* hexagonal GaN, manganese substitutional on gallium paired with a missing nitrogen atom, charge +3, spin 2, about Cs symmetry, nucleus: Mn with 3 N at 1.88 to 1.91 Å, part of the defect and with the most spin: PBEsol on HSE06 geometries (remark: transition-metal guests' couplings missed their lab check; the orbital term is left out, and may be large) isotropic ⁵⁵Mn HFC a_iso 91.9 MHz, axial hyperfine constant b(⁵⁵Mn) (A∥ = A_iso + 2b) 18.5 MHz